Computed values

r2SCAN run on RbLaMo2O8 (P4/nnc), calcium incorporated on the rubidium sublattice (Ca_{Rb}), 1 of 4 replaced finished: a-axis length = 6.046 Å, c-axis lattice parameter = 10.00 Å, mean distance between the dopant and its 8 nearest neighbours = 2.519 Å, ΔV/V (per-atom volumes) = -7.252 %
HSE06 run on CaAl2O4 (P21/m), Br substituting for O (site 3 of 4), 1 in 16 finished: a-axis length = 5.681 Å, unit-cell edge length b = 3.801 Å, c-axis lattice parameter = 7.410 Å, mean distance between the dopant and its 2 nearest neighbours = 2.466 Å, ΔV/V (per-atom volumes) = 8.216 %
r2SCAN run on BaGaTaO5 (C2/c) finished: a-axis length = 7.081 Å, unit-cell edge length b = 9.458 Å, c-axis lattice parameter = 7.555 Å
r2SCAN run on AgGaSSe (I212121), mercury incorporated on the silver sublattice (Hg_{Ag}), 1 of 10 replaced finished: a-axis length = 5.806 Å, unit-cell edge length b = 6.024 Å, c-axis lattice parameter = 10.71 Å, mean distance between the dopant and its 4 nearest neighbours = 2.746 Å, ΔV/V (per-atom volumes) = 1.400 %
PBEsol run on GaSe2, sulfur incorporated on the selenium sublattice (S_{Se}) (2-fold site) in a sheet, 1 of 48 replaced finished: a-axis length = 3.802 Å, unit-cell edge length b = 7.653 Å, out-of-plane distance between the outermost atoms = 3.015 Å, mean distance between the dopant and its 2 nearest neighbours = 2.227 Å, change in the in-plane area per atom = -0.174 %
HSE06 run on CaCdPH (P63mc) finished: a-axis length = 4.243 Å, c-axis lattice parameter = 9.810 Å, theoretical density = 4.005 g/cm³, mean distance to the closest neighbouring atom = 2.205 Å, shortest nearest-neighbor distance = 1.865 Å
r2SCAN run on Mn3Fe3Ge2 (P-6m2) finished: a-axis length = 5.332 Å, c-axis lattice parameter = 4.265 Å
r2SCAN run on CaZrIr4Si4 (P4/mmm), bismuth incorporated on the silicon sublattice (Bi_{Si}) (site 2 of 2), 1 of 16 replaced finished: a-axis length = 4.043 Å, c-axis lattice parameter = 10.05 Å, mean distance between the dopant and its 5 nearest neighbours = 2.659 Å, ΔV/V (per-atom volumes) = 2.444 %
PBEsol run on YNiZn3 (P21/m) finished: a-axis length = 6.236 Å, unit-cell edge length b = 4.023 Å, c-axis lattice parameter = 6.687 Å, theoretical density = 6.986 g/cm³, mean distance to the closest neighbouring atom = 2.476 Å, conventional unit cell angle β = 103.1 °
r2SCAN run on Mg2MnNi3 (P63/mmc) finished: a-axis length = 4.914 Å, c-axis lattice parameter = 7.749 Å
r2SCAN run on Ag2In2GaSn3 (C222) (remark: doubtful: the k-mesh, or the interpolation on it, may be too coarse) finished: a-axis length = 6.177 Å, unit-cell edge length b = 8.935 Å, c-axis lattice parameter = 6.757 Å
r2SCAN run on 21R-SiC, selenium incorporated on the silicon sublattice (Se_{Si}) (site 1 of 7), dopant: Se, 3.57% finished: a-axis length = 3.093 Å, c-axis lattice parameter = 53.02 Å, mean distance between the dopant and its 4 nearest neighbours = 2.049 Å, ΔV/V (per-atom volumes) = 1.205 %